Simulation summary

With HSE06, we obtain for PSSe2Zn [P-1] a theoretical E_gap of 3.09 eV.
Calculations on smithsonite (CO3Zn) (ion: H, by: interstitial, directions: 3) with r2SCAN (on a learned potential's structures, which DFT didn't relax again where its forces were small, with any size correction from that potential's own relaxations) yield a migration energy Em for 3D diffusion of H_i of 0.68 eV.
With RPBE, we obtain for Ir24Zn24B [Pm] (slab: large) (remark: −0.79 eV on another face) an E_ads(Cl) − E_ads(OH) (RPBE) of -1.01 eV.
With r²SCAN, we obtain for F10Sr3Zr [Cmcm] a cell volume per atom of 13.8 Å3/atom.